Calculated properties

optB88-vdW//rev-vdW-DF2 gives the reaction CH2OH* → CHOH* + H* on Ru(0001) precovered with 3.9 O per nm² (1.02 nm² cell) (remark: not checked against measurements) a reaction energy at infinite separation of the adsorbed species of -0.10 eV.